{"formula": "orthorhombic Cs2RbSnSb2", "sg": "Ibam, no. 72", "xc": "r²SCAN+rVV10", "Cs 5p electron count per atom (filled states)": 6.0, "Cs 5p-band center vs. E_F (occupied states) [eV]": -10.45, "Rb 4p electron count per atom (filled states)": 6.0, "Rb 4p-band center vs. E_F (occupied states) [eV]": -12.95, "Sn 5s electron count per atom (filled states)": 1.7, "Sn 5s-band center vs. E_F (occupied states) [eV]": -7.16}
{"formula": "RbLaP2S6", "sg": "P21/c", "xc": "r²SCAN+rVV10", "Rb 4p electron count per atom (filled states)": 6.0, "Rb 4p-band center vs. VBM (occupied states) [eV]": -9.55, "La 5d electron count per atom (filled states)": 1.7, "La 4f electron count per atom (filled states)": 0.2, "La 4f-band center vs. VBM (occupied states) [eV]": -1.12, "P 3p electron count per atom (filled states)": 2.9}